Computed values

Q: What does r²SCAN+rVV10 give for Rb2LiPBr6 (Fm-3m)?
A: The formation enthalpy is -1.26 eV/atom.

Q: What does r2SCAN meta-GGA give for TlCu3Se2 (C2/m)?
A: The formation enthalpy is -0.24 eV/atom.

Q: What does r2SCAN meta-GGA give for Zr2CuAs (P21/m)?
A: The formation enthalpy is -0.81 eV/atom.

Task: estimate the r2SCAN meta-GGA result for LiAmCl4 (I41/a).
Answer: formation enthalpy -2.25 eV/atom